Simulation summary

the reaction CH2NCH2* → CH2NCH* + H* on Ni-terminated δ-Ni2Si(100) (axes b < a < c) by optB88-vdW//rev-vdW-DF2 (remark: the same calculation in rev-vdW-DF2 missed its lab check) => ETS − EIS, with the adsorbed reactant as initial state 0.91 eV
Si(CH3)(CHCH2)* → SiCHCH2* + CH3* on Al-terminated θ-CuAl2(001) by r2SCAN+rVV10//rev-vdW-DF2 (remark: the same calculation in rev-vdW-DF2 missed its lab check) => ETS − EIS, with the adsorbed reactant as initial state 1.20 eV